Simulation summary

| Formula | Theory | Remark | Reaction energy for separately adsorbed reactants and products [eV] |
|---|---|---|---|
| the reaction CCCHO* → CHCC* + O* on Rh(100) | RPBE//rev-vdW-DF2 | not checked against measurements | 0.60 |